r2SCAN+rVV10 predicts that a top Zn atom (originally bonded to 4 F and 1 O) carrying 2 CF3COO (the surface has 2 F fewer) on F-terminated wurtzite ZnO(10-10) with 11.9 F/nm² (lateral cell area of 1.34 nm²) (remark: the surface is metastable, as it has a lower form) has an atoms-in-molecules (AIM) Bader charge of Zn of 1.42 e, a total Bader charge of the ligands of -1.45 e, an outward displacement of the Zn atom of 1.55 Å, a shortest Zn–surface bond length of 1.90 Å and a number of remaining Zn–surface bonds of 2.